First-principles data

DFT (r2SCAN) gives Cr on Sn's site in rutile SnO2 in P42/mnm (neutral, 2 unpaired electrons) an on-site spring constant k_min of chromium in the most compliant direction of 17.9 eV/Å², an on-site IFC of Cr (intermediate axis) of 19.7 eV/Å² and an on-site spring constant k_max of chromium in the direction of greatest stiffness of 27.5 eV/Å².